Ca2Sr2NaB3N6 [Fmmm, No. 69] by AM05 => calculated band gap 2.07 eV